Calculated properties

When the reaction MoOCl4* + H* → MoOCl3* + HCl* on Mo/Si-terminated tetragonal MoSi2(110) is calculated with harmonic transition-state theory on r2SCAN+rVV10//rev-vdW-DF2 (remark: the same calculation in rev-vdW-DF2 missed its lab check on barriers), the log10 of the forward rate constant in site⁻¹ s⁻¹ at 200 °C and unit coverages is -0.5, the log10 of the forward rate constant in site⁻¹ s⁻¹ at 300 °C and unit coverages is 2.0, the log10 of the forward rate constant in site⁻¹ s⁻¹ at 400 °C and unit coverages is 3.7 and the log10 of the backward rate constant in site⁻¹ s⁻¹ at 300 °C and unit coverages is 5.2.
We ran harmonic transition-state theory on RPBE//rev-vdW-DF2 on the reaction Ni(CH2CHCH2)(Cp)* → Ni(cyclo[CCHCHCHCH])(CH2CHCH2)* + H* on Al/Ni-terminated NiAl(110) precovered with 12.8 Al per nm² (supercell area of 0.94 nm²) (remark: the surface itself rearranges; a lower path, on which other bonds change too, may exist) and found that its log₁₀ of the forward rate constant k_f (s⁻¹) at 200 °C is -9.1, its log₁₀ of the forward rate constant k_f (s⁻¹) at 300 °C is -5.3, its log₁₀ of the forward rate constant k_f (s⁻¹) at 400 °C is -2.6 and its log10 of the probability of reaction per surface impingement from the gas at 300 °C is -17.7.
We ran harmonic transition-state theory on rev-vdW-DF2 on the reaction Ru(acac)3* → Ru(CH₃C(O)CHC(CH₂)O)(acac)2* + H* on Ru(0001) predosed with 3.1 C₂H₅ per nm² (1.59 nm² cell, acac: acetylacetonate) (remark: this method missed its lab check on clean surfaces' barriers; may be too fast, as any rise to the separated fragments isn't counted) and found that its log₁₀ of the forward rate constant k_f (s⁻¹) at 200 °C is 8.6, its log₁₀ of the forward rate constant k_f (s⁻¹) at 300 °C is 9.4 and its log₁₀ of the forward rate constant k_f (s⁻¹) at 400 °C is 9.9.
We ran harmonic transition-state theory on RPBE//rev-vdW-DF2 on SiH₃CH₃(ads) → CH₃(ads) + SiH₃(ads) on Mo₃Si(110) (Si termination, I precoverage 5.9 nm⁻²) (supercell area of 1.35 nm²) (remark: the layer rearranges into a higher form than its reference, and a lower one may exist; the reactant is unbound in this method, so this means little) and found that its log₁₀ of the forward rate constant k_f (s⁻¹) at 200 °C is -16.5, its log₁₀ of the forward rate constant k_f (s⁻¹) at 300 °C is -12.0 and its log₁₀ of the forward rate constant k_f (s⁻¹) at 400 °C is -8.9.
We ran harmonic transition-state theory on RPBE//rev-vdW-DF2 on the reaction SiI2CH3* → CH3* + SiI2* on Si-terminated Mo5Si3(110) and found that its log₁₀ of the forward rate constant k_f (s⁻¹) at 200 °C is 1.5, its log₁₀ of the forward rate constant k_f (s⁻¹) at 300 °C is 3.5, its log₁₀ of the forward rate constant k_f (s⁻¹) at 400 °C is 4.8 and its log10 of the backward rate constant in site⁻¹ s⁻¹ at 300 °C and unit coverages is 1.8.
We ran harmonic transition-state theory on rev-vdW-DF2 on the reaction Rh(PF3)* → Rh* + PF3* on Al/Rh-terminated RhAl(110) precovered with 4.0 Al(CH3) per nm² (1.01 nm² cell) (remark: this method missed its lab check on clean surfaces' barriers) and found that its log₁₀ of the forward rate constant k_f (s⁻¹) at 200 °C is 3.4, its log₁₀ of the forward rate constant k_f (s⁻¹) at 300 °C is 5.1, its log₁₀ of the forward rate constant k_f (s⁻¹) at 400 °C is 6.3 and its log10 of the backward rate constant in site⁻¹ s⁻¹ at 300 °C and unit coverages is 2.7.
When the reaction CH3C(O)O* → CH2C(O)O* + H* on Pt(111) is calculated with harmonic transition-state theory on optB88-vdW//rev-vdW-DF2 (remark: the same calculation in rev-vdW-DF2 missed its lab check on barriers), the log₁₀ of the forward rate constant k_f (s⁻¹) at 200 °C is -3.1, the log₁₀ of the forward rate constant k_f (s⁻¹) at 300 °C is -0.5, the log₁₀ of the forward rate constant k_f (s⁻¹) at 400 °C is 1.4 and the log10 of the backward rate constant in site⁻¹ s⁻¹ at 300 °C and unit coverages is 5.6.
When the reaction Al(iPr-amd)Cl* → AlCl* + iPr-amd* on Al/Cu-terminated η2-CuAl(001) (axes b < c < a) (iPr-amd: N,N'-diisopropylacetamidinate) is calculated with harmonic transition-state theory on r2SCAN+rVV10//rev-vdW-DF2 (remark: the same calculation in rev-vdW-DF2 missed its lab check on barriers; DFT didn't follow the whole path), the log₁₀ of the forward rate constant k_f (s⁻¹) at 200 °C is -2.2, the log₁₀ of the forward rate constant k_f (s⁻¹) at 300 °C is 0.7, the log₁₀ of the forward rate constant k_f (s⁻¹) at 400 °C is 2.7 and the log10 of the backward rate constant in site⁻¹ s⁻¹ at 300 °C and unit coverages is 4.2.
We ran harmonic transition-state theory on RPBE//rev-vdW-DF2 on the reaction SiOCH(CH3)2* → CH3CH(CH3)O* + Si* on Si/Ti-terminated C54-TiSi2(131) (axes a < b < c) and found that its log₁₀ of the forward rate constant k_f (s⁻¹) at 200 °C is 12.2, its log₁₀ of the forward rate constant k_f (s⁻¹) at 300 °C is 12.4, its log₁₀ of the forward rate constant k_f (s⁻¹) at 400 °C is 12.5 and its log10 of the backward rate constant in site⁻¹ s⁻¹ at 300 °C and unit coverages is 6.6.
When the reaction IrO(Cp)* → Ir(Cp)* + O* on Ir(100) is calculated with harmonic transition-state theory on optB88-vdW//rev-vdW-DF2 (remark: the same calculation in rev-vdW-DF2 missed its lab check on barriers; an adsorbate's ring lies on the surface, and has nearly left its metal), the log₁₀ of the forward rate constant k_f (s⁻¹) at 200 °C is 6.7, the log₁₀ of the forward rate constant k_f (s⁻¹) at 300 °C is 7.7 and the log₁₀ of the forward rate constant k_f (s⁻¹) at 400 °C is 8.4.
When splitting of SiH₃SiHSiH₂* into SiH₂SiH* + SiH₃* on the mixed cobalt/silicon-terminated CoSi₂(110) surface is calculated with harmonic transition-state theory on optB88-vdW//rev-vdW-DF2 (remark: the same calculation in rev-vdW-DF2 missed its lab check on barriers; the saddle is mainly another motion than the bond's breaking), the log₁₀ of the forward rate constant k_f (s⁻¹) at 200 °C is 11.6, the log₁₀ of the forward rate constant k_f (s⁻¹) at 300 °C is 11.7, the log₁₀ of the forward rate constant k_f (s⁻¹) at 400 °C is 11.7 and the log10 of the backward rate constant in site⁻¹ s⁻¹ at 300 °C and unit coverages is 5.1.
We ran harmonic transition-state theory on rev-vdW-DF2 on the reaction Ti(CH3)Cl3* → TiCl3* + CH3* on Al-terminated γ-TiAl(110) precovered with 8.8 H per nm² (supercell area of 1.37 nm²) (remark: this method missed its lab check on clean surfaces' barriers; may be too fast, as any rise to the separated fragments isn't counted) and found that its log₁₀ of the forward rate constant k_f (s⁻¹) at 200 °C is 5.1, its log₁₀ of the forward rate constant k_f (s⁻¹) at 300 °C is 6.6, its log₁₀ of the forward rate constant k_f (s⁻¹) at 400 °C is 7.7 and its log10(reaction probability per collision from the gas) at 300 °C, site blocking by the layer ignored is 0.0.
When the decomposition of adsorbed SiI₂N(C(CH₃)(NCH(CH₃)₂))(CH(CH₃)₂) to adsorbed SiIN(C(CH₃)(NCH(CH₃)₂))(CH(CH₃)₂) and an adsorbed iodine atom on the Co/Si-terminated (100) surface of CoSi is calculated with harmonic transition-state theory on optB88-vdW//rev-vdW-DF2 (remark: the same calculation in rev-vdW-DF2 missed its lab check on barriers; close to its periodic image, so may depend on the cell's size), the log₁₀ of the forward rate constant k_f (s⁻¹) at 200 °C is 11.2, the log₁₀ of the forward rate constant k_f (s⁻¹) at 300 °C is 11.4, the log₁₀ of the forward rate constant k_f (s⁻¹) at 400 °C is 11.6 and the log10 of the backward rate constant in site⁻¹ s⁻¹ at 300 °C and unit coverages is 6.4.
We ran harmonic transition-state theory on optB88-vdW//rev-vdW-DF2 on the reaction AlH3(N(CH3)3)* → AlH3* + N(CH3)3* on Al-terminated θ-CuAl2(001) precovered with 21.9 Cu per nm² (supercell area of 1.46 nm²) (remark: the same calculation in rev-vdW-DF2 missed its lab check on clean surfaces' barriers; the surface itself rearranges; the layer rearranges into a lower form than its reference; an adsorbed state may be short-lived; it may split as it lands; the layer has a lower arrangement that the search missed; counts from the reactant's rearranged layer; the layer is metastable; may be too fast, as any rise to the separated fragments isn't counted) and found that its log₁₀ of the forward rate constant k_f (s⁻¹) at 200 °C is 6.1, its log₁₀ of the forward rate constant k_f (s⁻¹) at 300 °C is 7.4 and its log₁₀ of the forward rate constant k_f (s⁻¹) at 400 °C is 8.3.
When Al(CH₃)₂Cl(ads) → Al(CH₃)Cl(ads) + CH₃(ads) on Al₃Ti(110) (Al termination, I precoverage 6.4 nm⁻²) (supercell area of 1.4 nm²) is calculated with harmonic transition-state theory on r2SCAN+rVV10//rev-vdW-DF2 (remark: the same calculation in rev-vdW-DF2 missed its lab check on clean surfaces' barriers; the surface itself rearranges; the layer rearranges into a lower form than its reference; an adsorbed state may be short-lived; the layer has a lower arrangement that the search missed; the barrier may be too high, as the path starts above the reactants' lowest state; counts from the reactant's rearranged layer; the top may be too high, as its layer is in a higher form than the reactant's; DFT didn't follow the whole path; may be too fast, as any rise to the separated fragments isn't counted), the log₁₀ of the forward rate constant k_f (s⁻¹) at 200 °C is -8.9, the log₁₀ of the forward rate constant k_f (s⁻¹) at 300 °C is -5.4 and the log₁₀ of the forward rate constant k_f (s⁻¹) at 400 °C is -3.0.
When the reaction SiH3SiH2* → SiH3* + SiH2* on Ni-terminated δ-Ni2Si(100) (axes b < a < c) precovered with 13.4 Si per nm² (supercell area of 1.05 nm²) is calculated with harmonic transition-state theory on rev-vdW-DF2 (remark: this method missed its lab check on clean surfaces' barriers; the surface itself rearranges), the log₁₀ of the forward rate constant k_f (s⁻¹) at 200 °C is -2.6, the log₁₀ of the forward rate constant k_f (s⁻¹) at 300 °C is 0.1, the log₁₀ of the forward rate constant k_f (s⁻¹) at 400 °C is 1.9 and the log10 of the backward rate constant in site⁻¹ s⁻¹ at 300 °C and unit coverages is -2.8.
We ran harmonic transition-state theory on r2SCAN+rVV10//rev-vdW-DF2 on the F-transfer step from adsorbed CF₃C(O)CC(CF₃)O to the Rh(100) surface, CF₃C(O)CC(CF₃)O* → CF₂C(O)CC(CF₃)O* + F* (remark: the same calculation in rev-vdW-DF2 missed its lab check on barriers) and found that its log₁₀ of the forward rate constant k_f (s⁻¹) at 200 °C is 2.5, its log₁₀ of the forward rate constant k_f (s⁻¹) at 300 °C is 4.4, its log₁₀ of the forward rate constant k_f (s⁻¹) at 400 °C is 5.7 and its log10 of the backward rate constant in site⁻¹ s⁻¹ at 300 °C and unit coverages is 3.5.
We ran harmonic transition-state theory on optB88-vdW//rev-vdW-DF2 on the reaction Ni(CH2CHCH2)(Cp)* → Ni(Cp)* + CH2CHCH2* on Ni/Si-terminated NiSi(111) precovered with 7.8 Ni per nm² (supercell area of 1.16 nm²) (remark: the same calculation in rev-vdW-DF2 missed its lab check on clean surfaces' barriers; an adsorbed state may be short-lived; the barrier may be far too high, as the top wasn't joined to the reactant; a lower path, on which other bonds change too, may exist; no saddle, as the path falls straight to the products; may be too fast, as any rise to the separated fragments isn't counted) and found that its log₁₀ of the forward rate constant k_f (s⁻¹) at 200 °C is 10.7, its log₁₀ of the forward rate constant k_f (s⁻¹) at 300 °C is 11.0 and its log₁₀ of the forward rate constant k_f (s⁻¹) at 400 °C is 11.3.
We ran harmonic transition-state theory on rev-vdW-DF2 on the reaction Pt(CH3)3(Cp)* → Pt(CH3)3* + (Cp)* on Si-terminated PtSi(011) (axes b < a < c) precovered with 5.7 Cl per nm² (supercell area of 1.58 nm²) (remark: this method missed its lab check on clean surfaces' barriers; the surface itself rearranges; the layer rearranges into a higher form than its reference, and a lower one may exist; DFT didn't follow the whole path; may be too fast, as any rise to the separated fragments isn't counted) and found that its log₁₀ of the forward rate constant k_f (s⁻¹) at 200 °C is 0.4, its log₁₀ of the forward rate constant k_f (s⁻¹) at 300 °C is 2.4, its log₁₀ of the forward rate constant k_f (s⁻¹) at 400 °C is 3.9 and its log10(reaction probability per collision from the gas) at 300 °C, site blocking by the layer ignored is -12.0.
When the reaction cyclo[CH(CH3)CH2CH2CH2CH2]* → cyclo[C(CH3)CH2CH2CH2CH2]* + H* on Si-terminated HfSi(210) (axes b < c < a) is calculated with harmonic transition-state theory on rev-vdW-DF2 (remark: this method missed its lab check on barriers), the log₁₀ of the forward rate constant k_f (s⁻¹) at 200 °C is 2.7, the log₁₀ of the forward rate constant k_f (s⁻¹) at 300 °C is 4.3, the log₁₀ of the forward rate constant k_f (s⁻¹) at 400 °C is 5.5, the log10 of the backward rate constant in site⁻¹ s⁻¹ at 300 °C and unit coverages is 9.0 and the log10 of the probability of reaction per surface impingement from the gas at 300 °C is -6.9.
We ran harmonic transition-state theory on optB88-vdW//rev-vdW-DF2 on the reaction BH₃* + I* → BH₂* + HI* on Mo(110) precovered with 6.2 I per nm² (supercell area of 1.12 nm²) (remark: the same calculation in rev-vdW-DF2 missed its lab check on clean surfaces' barriers; the barrier may be too high, as the path starts above the reactants' lowest state) and found that its log10 of the forward rate constant in site⁻¹ s⁻¹ at 200 °C and unit coverages is -7.2, its log10 of the forward rate constant in site⁻¹ s⁻¹ at 300 °C and unit coverages is -3.5, its log10 of the forward rate constant in site⁻¹ s⁻¹ at 400 °C and unit coverages is -0.8 and its log10 of the backward rate constant in site⁻¹ s⁻¹ at 300 °C and unit coverages is 10.6.
When Ta(CH₃O)₄* decomposition to Ta(CH₃O)₃* and CH₃O* over the N-terminated (101̄1) facet of epsilon-TaN is calculated with harmonic transition-state theory on r2SCAN+rVV10//rev-vdW-DF2 (remark: the same calculation in rev-vdW-DF2 missed its lab check on barriers), the log₁₀ of the forward rate constant k_f (s⁻¹) at 200 °C is 6.9, the log₁₀ of the forward rate constant k_f (s⁻¹) at 300 °C is 8.2, the log₁₀ of the forward rate constant k_f (s⁻¹) at 400 °C is 9.1 and the log10 of the backward rate constant in site⁻¹ s⁻¹ at 300 °C and unit coverages is 5.1.
We ran harmonic transition-state theory on rev-vdW-DF2 on the dissociation of adsorbed SiCl₄ into adsorbed SiCl₃ and Cl on O-covered, Si-terminated tetragonal WSi₂(112) (12.1 O nm⁻²) (supercell area of 1.24 nm²) (remark: this method missed its lab check on clean surfaces' barriers; the surface itself rearranges; the barrier may be too high, as the path starts above the reactants' lowest state; the layer rearranges into a higher form than its reference, and a lower one may exist; may include a further rebuilding of the surface; the barrier may be too low, as DFT didn't follow the whole path; may be too fast, as any rise to the separated fragments isn't counted) and found that its log₁₀ of the forward rate constant k_f (s⁻¹) at 200 °C is -9.1, its log₁₀ of the forward rate constant k_f (s⁻¹) at 300 °C is -5.2 and its log₁₀ of the forward rate constant k_f (s⁻¹) at 400 °C is -2.5.
When the splitting of an adsorbed Si₂H₆ molecule into 2 SiH₃ adspecies on Si/Ti-terminated Ti₅Si₃(0001) is calculated with harmonic transition-state theory on RPBE//rev-vdW-DF2 (remark: the program warned about an electronic state; it probably has a faster way to split; no saddle, as the path falls straight to the products), the log₁₀ of the forward rate constant k_f (s⁻¹) at 200 °C is 7.8, the log₁₀ of the forward rate constant k_f (s⁻¹) at 300 °C is 8.4, the log₁₀ of the forward rate constant k_f (s⁻¹) at 400 °C is 8.8, the log10 of the backward rate constant in site⁻¹ s⁻¹ at 300 °C and unit coverages is -2.3 and the log10 of the probability of reaction per surface impingement from the gas at 300 °C is 0.0.